BaCa6O17As4 [R-3m]
functional: DFT (r2SCAN)
O 2p PDOS per atom integrated over occupied states: 5.1
band center ε_2p − E_VBM of occupied O states: -3.13 eV

NiTlO3 [Pnma]
functional: r²SCAN+U
electronic density of states N(E_F) with SO coupling: 0.14 per eV per atom

GaYF6 [C2/m]
functional: r²SCAN+rVV10
⟨V_Bader⟩(Y): 12.6 Å³
⟨V_Bader⟩(Ga): 6.4 Å³
⟨V_Bader⟩(F): 13.6 Å³

Sn4AuSeS2 [P2/m]
functional: DFT (r2SCAN)
volume: 24 Å³/atom

6H-perovskite Ru2MgBa3O9
functional: r²SCAN shifted to the HSE06 gap
refractive index perpendicular to the c axis at 589 nm: 2.39
real part of the refractive index for E ∥ c at 589 nm: 2.69

Cr3O8 [C2/m]
functional: r²SCAN+U+rVV10 shifted to the HSE06 gap
theoretical energy difference ΔE (absorption onset minus band gap): 0.01 eV
direct absorption onset at α = 10 μm⁻¹: 2.62 eV
absorption coefficient at 589 nm from direct transitions: 2.4 per μm
maximum theoretical PV efficiency for a 0.5-micrometer-thick absorber (direct absorption only): 20.6 %

NiAgZn2 [P4/mmm]
functional: DFT (r2SCAN)
volume: 14 Å³/atom

GaMg6Si2 [Immm]
functional: DFT (r2SCAN)
spectral position of the reflectivity minimum: 520 nm
reflectance at the dip minimum: 65 %